SiO<sub>2</sub>/Si(110) interface, O atom (bonded to 2 Si at 1.61 to 1.62 Å with an angle of 141°; 2.0 Å from the defect's centre; 1.8 Å into the amorphous SiO2 from the interface) at a Si dangling bond (backed by two O and one Si) with added F (charge 0; 1.7 Å into the amorphous SiO2 from the interface) in a stack by PBEsol ΔSCF on HSE06 geometries (remark: atoms' shifts narrowly missed their lab check; one small model of the interface) -> O 1s binding energy shift with respect to the same atom without the defect 0.18 eV, initial-state term of ΔE<sub>B</sub>(O 1s) relative to the same atom in the defect-free model 0.13 eV, O 1s chemical shift due to final-state effects, relative to the same atom in the defect-free system 0.05 eV
amorphous phase of Hf<sub>2</sub>Si<sub>2</sub>O<sub>5</sub>N<sub>2</sub>, one H2 molecule, at one cell's bottleneck, in a ring of 3 Hf, 2 Si, 2 N and 3 O atoms, centred 1.61 Å from the nearest atom of the undisturbed glass, closest contact H to O 1.75 Å by r2SCAN on r2SCAN+rVV10 geometries (remark: not checked against measurements; a learned potential made the glass) -> activation energy for permeation, from the gas phase to the top of the easiest path through the glass 1.12 eV, E<sub>a</sub> for diffusion (highest transition state on the easiest route through the glass vs. the most stable site) 1.12 eV
(0001) face of AlN with three quarters of its outermost aluminum atoms bound to NH<sub>2</sub> and the remainder to NH<sub>3</sub>, C atom (bonded to 2 H, C and Al; one of 3 alike) of intact adsorbed AlEt3, adsorbed at an areal density of 1.00/nm² by r2SCAN+rVV10 (remark: the slab has an unscreened polarization field) -> r(C-H) 1.10 Å, C-C bond distance 1.53 Å, r(C-Al) 2.00 Å, height relative to the topmost heavy atom of the surface before adsorption 2.9 Å
dissociation step *Hf(HCl)NCl → *HfNCl + *HCl on the (100) facet of HfN terminated by both Hf and N by harmonic transition-state theory on optB88-vdW//rev-vdW-DF2 (remark: the same calculation in rev-vdW-DF2 missed its lab check on barriers; freeing the products takes more than this barrier; a reactant or product has no intact minimum) -> decadic logarithm of the forward rate coefficient in s⁻¹ at 200 °C 10.3, decadic logarithm of the forward rate coefficient in s⁻¹ at 300 °C 10.7, decadic logarithm of the forward rate coefficient in s⁻¹ at 400 °C 11.0
Si(111), with one F on each top Si atom, etch step (*Si)3SiF + NF3(g) → (*Si)2SiF2 + *Si(NF2) (NF3 breaking the Si-Si back bond), 1.15 nm² cell by HSE06-D3(BJ)//r2SCAN+rVV10 (remark: r2SCAN+rVV10 missed its lab check on barriers; a lower path may exist; a structure isn't fully relaxed; the path was followed in a higher electronic state; the saddle covers only part of the step) -> E<sub>TS</sub> − E<sub>separated</sub> reactants 0.96 eV
added Ni atom in a-Ta<sub>3</sub>N<sub>5</sub>, q = +1 e, Fermi level in mid-gap, arithmetic mean over the global-minimum sites of the cells by DD-PBE0 on r2SCAN geometries (remark: not checked against measurements; a learned potential made the glass) -> solution energy with a gas-phase Ni atom as reference -4.48 eV
hafnium orthosilicate (space group I4<sub>1</sub>/amd), Mn atom occupying a Hf lattice site (MnHf), charge +2, spin 5/2, about Cs symmetry, nucleus: O with 1 Si at 1.72 Å and 1 Mn at 2.07 Å, 2.07 Å from the atom with the most spin by r2SCAN on HSE06 geometries -> spin-up minus spin-down electron count in the atom's Voronoi cell 0.628 electrons
the reaction CCHCH2CHCCHCH2CO* + O* → CCHCH2CHCCHCHCO* + OH* on Pt(111) by rev-vdW-DF2 (remark: not checked against measurements) -> ΔE of reaction with adsorbates at infinite separation -0.15 eV
bulk CuO crystal (space group P21/c), etch reaction CuO(s) + 2 HCl(g) + 2 NH3(g) → CuCl2(NH3)2(g) + H2O(g) by rev-vdW-DF2//r2SCAN+rVV10 (remark: only r2SCAN+rVV10 has a lab check's verdict; r2SCAN+rVV10 distorts this crystal's cell) -> overall ΔE per removed atom -1.69 eV
reaction (CH3)2NNH2* → N(CH3)2* + NH2* on Rh(111) precovered with 2.5 Me-amd per nm², 1.57 nm² cell, Me-amd: N,N'-dimethylacetamidinate by r2SCAN+rVV10//rev-vdW-DF2 (remark: the same calculation in rev-vdW-DF2 missed its lab check on clean surfaces' barriers; the slab's lower magnetic state isn't used; the clean surface's cell may differ in width) -> E<sub>TS</sub>(covered) − E<sub>TS</sub>(clean), both relative to the gas phase 0.61 eV
alpha-aluminium oxide (space group R-3c), Cu–Ca defect pair (Cu<sub>i</sub>–Ca<sub>Al</sub>), charge -1, spin 1/2, about C3 symmetry, nucleus: O with 4 Al at 1.83 to 2.02 Å, 4.82 Å from the atom with the most spin, mean of 3 alike by PBEsol on HSE06 geometries (remark: this charge is never the stable one) -> ¹⁷O hyperfine coupling (A<sub>xx</sub> + A<sub>yy</sub> + A<sub>zz</sub>)/3 -12.3 MHz, anisotropic part b of the ¹⁷O hyperfine interaction (A∥ = a<sub>iso</sub> + 2b) -0.26 MHz, ¹⁷O quadrupole coupling constant 1.98 MHz, spin-up minus spin-down electron count in the atom's Voronoi cell 0.003 electrons
hydroxylated (0001) surface of wurtzite ZnO with 5.6 bridging OH groups per nm², surface O atom (bonded to Zn, and to Si of the adsorbate; accepting an H bond from O; 0.7 Å above the adsorbate-free surface's top heavy atom) beside reacted SiHMe3 (split into C3H9Si (on O) and H (on Zn)), adsorbed at an areal density of 0.92/nm² by r2SCAN on r2SCAN+rVV10 geometries (remark: the slab has an unscreened polarization field; other products may be lower) -> ground-state Bader charge of O -1.51 e, Bader charge of O with the core hole (hole charge included) -0.88 e
AbbA BccB bilayer of GaSe-type In<sub>2</sub>SSe with an Se/Se interface, atomic planes S-In-In-Se-Se-In-In-S from the bottom, site letters run upward through the stack, cations lowercase and anions uppercase by rev-vdW-DF2 (remark: not checked against measurements) -> computed bandgap energy 1.05 eV
cubic indium sesquioxide, O–Zr defect pair (O<sub>i</sub>–Zr<sub>In</sub>), net charge -1, at the In lattice position having 6 O atoms 2.13 to 2.23 Å away by r2SCAN (remark: such values missed their lab check) -> initial-state shift in O 1s core-electron binding energy (ΔCEBE) from its perfect-crystal value, for a single atom 3.2 Å from the defect center -0.53 eV, initial-state shift in O 1s core-electron binding energy (ΔCEBE) from its perfect-crystal value, for a single atom 3.3 Å from the defect center -0.45 eV, initial-state O 1s core-level binding-energy shift relative to the perfect crystal (single atom 3.4 Å from the defect center, lower value of the 2 inequivalent sites at that distance) -0.88 eV, initial-state chemical shift of the oxygen 1s binding energy, referenced to the perfect lattice, for the atom with the higher value of 2 distinct kinds lying 3.4 Å from the centre of the defect -0.56 eV, initial-state shift in O 1s core-electron binding energy (ΔCEBE) from its perfect-crystal value, for a single atom 3.6 Å from the defect center -0.25 eV
wurtzite CdSe (P63mc) with an Ga-for-Cd substitution level of 2.78%, 4.9×10²⁰ per cm³, periodic impurity array (q = 0), undoped r2SCAN+rVV10 latt. params., w/o SOC by LAK on r2SCAN geometries (remark: the same calculation in HSE06 missed its lab check) -> Fermi level relative to the valence band maximum 2.359 eV, blue shift of the absorption edge 1.032 eV, electron optical effective mass 0.354 m0, ħω_p 1.38 eV
the gas-phase ion-pair formation e⁻ + Ti(vinyl)(NMe2)3 → Ti(vinyl)(NMe2)2⁺ + NMe2⁻ + e⁻ by ωB97M-V//ωB97X-D3(BJ) (remark: not checked against measurements) -> 0 K thermochemical threshold energy 8.72 eV
Hf/h-BN free-standing monolayer with a pentagon-heptagon grain boundary, tilt angle 21.8°, homoelemental N-N bonds (one Hf atom), as-landed position, atom supplied from below by r2SCAN+rVV10 (remark: this method missed its lab check) -> Δz from the sheet mid-plane (positive upward) -1.97 Å
GeH(OH)<sub>2</sub>-SiH<sub>3</sub> + ClO⁻ reaction in aqueous solution (Ge–Si bond oxidation, SiGe cluster model), stepwise oxidative pathway, 1 M etchant, 3 added explicit waters by PBE0-D3(BJ)/SMD//B3LYP-D4 (remark: this method missed its lab check) -> relative Gibbs energy of the pre-reactive complex (25 °C, separated reactants as zero) 16.3 kJ mol⁻¹, relative Gibbs energy of TS1 (Si-O formation, 25 °C, separated reactants taken as zero) 33.8 kJ mol⁻¹, Gibbs energy of the uncleaved intermediate referenced to infinitely separated reactants at 25 °C 21.6 kJ mol⁻¹, Gibbs energy of the second transition state relative to the separated reactants (Ge-O forms, Ge-Si breaks and O-Cl breaks, 25 °C) 38.5 kJ/mol, ΔG<sub>PC</sub> relative to isolated reactants (T = 25 °C) -406.2 kJ mol⁻¹
zircon (ZrSiO<sub>4</sub>), silicon–oxygen divacancy (VSi–VO), charge -1, spin 1/2, about C1 symmetry, nucleus: Zr with 8 O at 2.07 to 2.28 Å, 2.07 Å from the atom with the most spin by PBEsol on HSE06 geometries (remark: this charge is never the stable one; the isotropic part is numerically unsure by about 3 MHz; the isotropic part lacks core polarization) -> ⁹¹Zr Fermi contact term A<sub>iso</sub> 1.77 MHz
a-GaZnO (Ga:Zn = 1:2), Zn atom (bonded to 4 O; 2.76 Å from the defect) at an O vacancy (charge +2; the missing O was bonded to 1 Ga and 3 Zn; nearest metals Zn at 2.5 Å, Zn at 2.7 Å, Zn at 2.8 Å, Zn at 2.9 Å and Ga at 3.0 Å) by r2SCAN (remark: not checked against measurements; a learned potential made the glass; includes a lasting rearrangement of the glass; without the cell's charged background, about 0.2 eV higher per unit of positive charge; with the core hole its sign may differ) -> initial-state Zn 1s core-level shift (CLS) from the mean Zn binding energy in the defect-free film 0.00 eV, defect-induced initial-state shift in the Zn 1s binding energy of the same atom -0.34 eV
isolated Re atom on defective free-standing ML 1T-HfSe<sub>2</sub> (one V_Se, upper Se sublayer), at the saddle point for penetration through the sheet by r2SCAN+rVV10 -> Δz from the sheet mid-plane (positive upward) -0.05 Å, Bader partial charge of rhenium -0.51 e, Hirshfeld magnetic moment of Re 0.40 Bohr magnetons, M<sub>tot</sub> 1 Bohr magnetons, shortest Re–Hf interatomic distance 2.43 Å, shortest Re–Se interatomic distance 2.54 Å
aqueous oxidation of the Si-H bond of Si-H on the dimer of a nine-atom cage cut from Si(100) and capped with H (a cluster model of silicon) by ClO⁻, stepwise oxidative pathway, 1 M etchant, 3 added explicit waters by r2SCAN-D4/SMD//B3LYP-D4 (remark: this method missed its lab check; the change with temperature is unreliable; only the oxidant's O transfer was searched, and its Cl transfer may be much faster) -> common logarithm of the transition-state theory (TST) rate per bond per second in 1 molar etchant at 80 °C 4.6
elementary step RuCl4* → RuCl3* + Cl* on RuSi(110) (CsCl structure, Ru/Si termination) precovered with 6.2 Cl nm⁻², 0.97 nm² cell by rev-vdW-DF2 (remark: this method missed its lab check on clean surfaces' barriers; the saddle has no imaginary mode on a rigid slab; the surface itself rearranges; the layer rearranges into a higher form than its reference, and a lower one may exist; the search may have missed a lower arrangement of the layer; any barrier to entering the layer is left out) -> transition-state energy relative to the gas-phase reactant -2.03 eV
bare Ge(100), with buckled dimers (p(2×2)), N atom (in C6H18N3Zr; bonded to 2 C and Zr, and to Ge of the surface) of the adsorbed product of the step Zr(NMe2)4 → Zr(NMe2)3* + NMe2*, coverage 0.78 per nm² by HSE06 ΔSCF on r2SCAN+rVV10 geometries (remark: not checked against measurements; the product may have lower forms) -> N 1s binding energy shift with respect to N bound to 2 C and one Zr in gas-phase TDMAZr 1.12 eV